{"compound": "CaAgP", "space_group": "P-62m", "method": "HSE06", "computed electronic band gap [eV]": 0.18}
{"compound": "CsRbIn2F6", "space_group": "I-4, tetragonal", "method": "HSE06", "computed electronic band gap [eV]": 4.08}
{"compound": "GdBe13", "space_group": "Fm-3c, cubic", "method": "r²SCAN+rVV10", "remark": "the magnetic order is undecided", "highest magnetic moment on any atom [μB]": 7.12, "magnetisation μ_0M [T]": 0.65, "magnitude of the spin polarization at the Fermi level [%]": 8}
{"compound": "Y2MnRuO6", "space_group": "P21/c, monoclinic", "method": "r²SCAN", "formation energy [eV per atom]": -2.72}
{"compound": "Ba3Sn2O4Te3", "space_group": "R3m, rhombohedral", "method": "r²SCAN+rVV10", "computed E_g (direct) [eV]": 2.05}
{"compound": "Cr5Si3B", "space_group": "P63/mcm, hexagonal", "system": "no spin", "method": "PBE", "computed electronic band gap [eV]": 0.00}
{"compound": "La4Co3O10", "space_group": "Fmm2, orthorhombic", "method": "r²SCAN+U", "volume [Å³/atom]": 12.4}
{"compound": "LuFe2Si2", "space_group": "I4/mmm, tetragonal", "method": "PBE", "bulk modulus [GPa]": 151}
{"compound": "Mn5CuAu3", "space_group": "C2, monoclinic", "method": "r²SCAN", "density [g cm⁻³]": 11.20, "energy relative to the most stable decomposition products [meV atom⁻¹]": 42, "cohesive energy of the solid [eV per atom]": 3.63, "density of states at the Fermi energy [per eV per atom]": 0.28}
{"compound": "V3O6(AsO4)", "space_group": "P-4m2", "method": "r²SCAN+rVV10", "formation energy [eV per atom]": -2.18}
{"compound": "GdCu2I4Br", "space_group": "I4/m, tetragonal", "method": "r²SCAN", "volume [Å³/atom]": 33.6}
{"compound": "Cu2Hg2Se2IBr", "space_group": "P21, monoclinic", "method": "HSE06+D3", "computed E_g (direct) [eV]": 1.81, "density [g cm⁻³]": 7.30, "energy relative to the most stable decomposition products [meV atom⁻¹]": 19}